compound	functional	remark	bond dissociation energy at 0 K [eV]
the gas-phase dissociation Mo(CO)3(PMe3) → Mo(CO)2(PMe3) + CO	B2GP-PLYP-D3(BJ)//ωB97X-D3(BJ)	not checked against measurements	1.94